HSE06 (relaxed in HSE06) run on H at an interstitial site in amorphous In-Ga-Zn oxide (In:Ga:Zn = 2:1:3 at. ratio), mean over samples, Fermi level at the conduction band minimum, against ½H2 (remark: a learned potential made the glass; the activation energy is too high, to judge by measurements) finished: E_form,min + E_mig (long-range), charge +1 = 0.13 eV